Simulation summary

Compound, System, Functional, Remark, Result
gaseous TiMeCl, name: chloro(methyl)titanium, ωB97X-D3(BJ), -, interatomic distance d(Ti-C) 2.110 angstrom; interatomic distance d(Ti-Cl) 2.253 angstrom; C–Ti–Cl angle 134 degrees
gaseous TiMe3⁻, "triplet, anion of: trimethyltitanium", ωB97X-D3(BJ), a ground state's spin is unsure, Ti–C distance (center to ligand) 2.222 angstrom; smallest angle between two Ti–C bonds at the same Ti atom 109 degrees; largest angle subtended at Ti by two C atoms 127 degrees
gaseous Ti(CH2Ph)Cl3, -, PBE0-D3(BJ), -, central-atom-to-ligand Ti-C distance 2.044 angstrom; central-atom-to-ligand Ti-Cl distance 2.186 angstrom; intrinsic atomic orbital charge on the central Ti 1.24 e; net atomic charge of the central titanium atom by Bader partitioning 2.00 e
gaseous TiEtCl2, name: dichloro(ethyl)titanium, ωB97X-D3(BJ), -, Ti–C distance (center to ligand) 2.038 angstrom; Ti–Cl distance (center to ligand) 2.224 angstrom; C–Ti–Cl angle 114 degrees; Cl-Ti-Cl bond angle 129 degrees
gaseous Ti(tBu)4, -, PBE0-D3(BJ), -, central-atom-to-ligand Ti-C distance 2.129 angstrom; intrinsic atomic orbital charge on the central Ti 1.33 e; net atomic charge of the central titanium atom by Bader partitioning 1.86 e
gaseous TiMeCl3⁺, "doublet, cation of: trichloro(methyl)titanium", ωB97X-D3(BJ), -, interatomic distance d(Ti-C) 2.362 angstrom; Ti–Cl distance (center to ligand) 2.112 angstrom; C–Ti–Cl angle 104 degrees; Cl-Ti-Cl bond angle 114 degrees
transition state of the gas-phase ligand metathesis of Ga(CH3)3 with TiCl4 yielding Ga(CH3)2Cl and Ti(CH3)Cl3, step 2 of 2 on the singlet surface, ωB97X-D3(BJ), -, Ti-C internuclear distance for the bond formed in going from reactants to products 2.11 angstrom; Ti-C Mayer bond order (bond formed by the reaction) 1.04
gaseous TiPh(OMe)3, -, PBE0-D3(BJ), -, central-atom-to-ligand Ti-C distance 2.084 angstrom; central-atom-to-ligand Ti-O distance 1.776 angstrom; intrinsic atomic orbital charge on the central Ti 1.43 e; net atomic charge of the central titanium atom by Bader partitioning 2.22 e
the transition state of the gas-phase ligand exchange Ti(CH3)Cl3 + AlH3 → TiHCl3 + AlH2(CH3), "singlet path, step 1 of 2", ωB97X-D3(BJ), -, r_Ti–C (bond cleaved in the reaction) 2.07 angstrom; Mayer bond order of the Ti–C bond broken in the reaction 1.10; r_Al–H (bond cleaved in the reaction) 1.61 angstrom; Mayer bond order of the Al–H bond broken in the reaction 0.60; Ti-H internuclear distance for the bond formed in going from reactants to products 1.97 angstrom; Ti-H Mayer bond order (bond formed by the reaction) 0.33